First-principles data

According to SevenNet-l3i5 (machine-learned potential), neutral Va_Ta in tantalum nickel silicide TaNiSi [P-62m, no. 189] (27-atom supercell, referenced to the pure elements) has a defect formation enthalpy ΔHf of 1.38 eV.
At the r²SCAN+rVV10 level, a 2D sheet of GeBi2S4 [R-3m, no. 166] (1 layer thick) shows a CBM effective mass of 0.17 m_0.
At the r2SCAN level, CrRh4 [I4/m] shows a total magnetic moment per atom of 0.35 μB per atom.
According to PBEsol, Ga4Al2PSb5 [P3m1, no. 156] has a calculated occupied-unoccupied gap of 0.000 eV.
According to PBEsol+DMFT, the titanium aluminum oxide Ti6Al2O [P-3m1, no. 164] has a largest long-lived d-shell local moment in the paramagnetic state of 0.227 μB, a largest instantaneous d-shell magnetic moment of 1.649 μB and a quasi-particle mass in units of the bare band mass of 1.288.
According to HSE06, TaW3Mo4Ru4Pt4 [Immm] has an average DOS within approximately ±0.4 eV of the Fermi level of 0.461 states/eV per atom and an excess enthalpy over a mechanical mixture of Pmmm WMoRuPt and Pmmm TaMoRuPt of -5.310 meV per atom.
At the r2SCAN level, a (11-20) slab of Cs-Li-Tl-Bi compound CsLiTlBi [R3m, no. 160] (9.8 Å thin film) shows a valence band maximum below the vacuum level of 3.17 eV.
According to HSE06, a (1 0 1) slab of titanium gallium carbide Ti3GaC [P4/mbm, no. 127] (11.8 Å thin film) (remark: doubtful: it includes the strain energy of another functional's geometry) has a surface energy σ of 2.67 J/m2.
At the N12 level, Ba_Rb in rubidium copper carbide RbCuC2 [P42/mmc, no. 131] (1-in-8 replacement) shows a calculated largest gap near EF of 1.976 eV and a calculated occupied-unoccupied gap of 0.000 eV.
According to LDA, neutral Na_i in rhombohedral NaN3 (periodic cell with 32 atoms) (remark: doubtful) has a cell spin magnetic moment of 0.063 μB and a maximum site-projected spin moment of 0.007 μB.
According to PBEsol, Ga_In (site 1 of 2) in HgIn2Se2Te2 [C2, no. 5] (1-in-10 replacement) has an energy of substitution of -0.07 eV.
At the r²SCAN+SOC level, the Sc-Cu-Al compound Sc3CuAl2 [P4/mmm, no. 123] shows a mean atomic volume of 18.6 Å3/atom.
According to r2SCAN, a (0 1 0) slab of Y6N5F [C2/m, no. 12] (15.5 Å thin film) has an average nearest-neighbor distance of 2.329 Å, a separation of the film's two opposite outermost atomic planes of 14.33 Å and a minimum distance between any two atoms of 2.218 Å.
According to PBEsol, hcp Co [P63/mmc] has an average DOS within approximately ±0.4 eV of the Fermi level of 0.989 states/eV per atom, a spin polarization around the Fermi energy of -45.49 % and a maximum site-projected spin moment of 1.639 μB. In the lab, it shows an ordered moment of 1.72 μB (for Co, 0 K, neutron diffraction).
At the LDA level, a (0 1 0) slab of Ti-Ru-Al compound TiRu3Al2 [Cmmm, no. 65] (6.3 Å thin film) shows an average DOS within approximately ±0.2 eV of the Fermi level of 0.877 states/eV per atom.
At the HSE06 level, the (100) surface of RbLiSe [P4/nmm] (11.4 Å film) shows a calculated min. direct gap of 2.964 eV.
At the EAM (force field) level, the Ti-Cu compound TiCu8 [I4/mmm, no. 139] shows a G_VRH of 27.84 GPa, a Hill-averaged Young's modulus of 75.27 GPa, an elastic stiffness c11 of 150.0 GPa, an elastic stiffness c12 of 33.15 GPa, an elastic stiffness c13 of 76.42 GPa and an elastic stiffness c33 of 93.04 GPa.
According to rev-vdW-DF2, Cl_O (site 1 of 2) in paramelaconite (Cu4O3) (1-in-12 replacement) has an average DOS within approximately ±0.4 eV of the Fermi level of 0.510 states/eV per atom, a spin polarization around the Fermi energy of -3.41 %, a cell spin magnetic moment of 1.756 μB and a maximum site-projected spin moment of 0.147 μB.
At the mBJ level, Mg2C3 [C2/m] shows a calculated largest gap near EF of 2.166 eV and a calculated occupied-unoccupied gap of 2.166 eV.
According to PBEsol, a (1 0 0) slab of Ca-Ag compound Ca2Ag [I4/mmm, no. 139] (5.5 Å thin film) (remark: doubtful) has an average DOS within approximately ±0.2 eV of the Fermi level of 0.917 states/eV per atom.
According to LDA, a 2D sheet of WMo3Se4Te4 [Cm, no. 8] (N = 3 layers) has a calculated min. direct gap of 0.439 eV.
According to r²SCAN+D3(BJ)-ATM, the (11-20) surface of HfTaVC2 [R3m] (6.2 Å film) has an average DOS within approximately ±0.2 eV of the Fermi level of 0.537 states/eV per atom.
According to HSE03, a (10-10) slab of Ir-Ni compound IrNi5 [P-62m, no. 189] (15.0 Å thin film) (remark: doubtful) has a work function of 4.23 eV.
According to PET-OMat-S (machine-learned potential), the lanthanum rhodium silicide LaRhSi2 [P21/m, no. 11] has a frequency of the lowest Γ-point optical mode (negative values denote imaginary frequencies) of 74.02 1/cm.
At the HSEsol level, Ga3AlAs3Sb [R3m, no. 160] shows a calculated energy gap of 0.63 eV.
According to r2SCAN, Ta_Fe in rhombohedral BiFeO3 (1-in-6 replacement) (remark: doubtful: the moment doesn't fit the electron count, so bands are partly filled on this k-mesh) has a cell spin magnetic moment of 3.427 μB and a maximum site-projected spin moment of 3.863 μB.
At the HSE06 level, a (0001) slab of Ta [P63/mmc, no. 194] (5.0 Å thin film) (remark: doubtful: it includes the strain energy of another functional's geometry) shows a surface energy σ of 3.71 J/m2. When Ta (Im-3m) is measured, the mean surface energy is 2.5 J/m² (solid-vapor, at the melting point).
At the PBEsol level, a (11-20) slab of HfTiAsP [P-3m1, no. 164] (3.6 Å thin film) shows an average nearest-neighbor distance of 2.453 Å, a separation of the film's two opposite outermost atomic planes of 2.646 Å and a minimum distance between any two atoms of 2.370 Å.
At the SCAN+rVV10 level, a (1 1 0) slab of zinc tin oxide Zn2SnO4 [Cmmm, no. 65] (14.4 Å thin film) shows a valence band maximum below the vacuum level of 6.52 eV. Experiment gives Zn2SnO4 (Fd-3m) an ionisation energy of 7.94 eV.
According to HSE06, the (100) surface of Na2Tl3Br5 [C2/m] (12.7 Å film) has a calculated energy gap of 3.65 eV.
According to r2SCAN, a neutral Cr-on-Ti antisite (site 1 of 2) in AgCrTiS4 [P2] (28-atom cell) has a mean radial displacement of the defect's first coordination shell (positive outward) of -0.025 Å and a largest host-atom relaxation distance of 0.099 Å.
According to mBEEF, a (0 1 0) slab of LiPoO2Br [P21/m, no. 11] (8.2 Å thin film) (remark: doubtful: it includes the strain energy of another functional's geometry) has a surface energy σ of 0.33 J/m2.